First-principles data

At the DFT (r2SCAN) level, Cu3AgBr4 (space group Pm-3m) (remark: doubtful: the cell and its end members may not have kept one structure) shows an energy of mixing ΔE_mix (reference states: AgBr and CuBr, both in space group Fm-3m) of 38.54 meV per atom. According to DFT (r2SCAN), CuAgBr2 (space group #123) (remark: doubtful: the cell and its end members may not have kept one structure) has an energy of mixing ΔE_mix (reference states: AgBr and CuBr, both in space group Fm-3m) of 45.60 meV per atom.